{"formula": "polar Ab Bc configuration of parallel bilayer BN", "case": "sites lettered from the bottom, anions in capitals, in an applied vertical field D/ε0, positive upward, atoms held fixed", "xc": "HSE06 on r2SCAN+rVV10 geometries", "remark": "not checked against measurements", "computed band-gap energy at 0 V/nm [eV]": 5.753}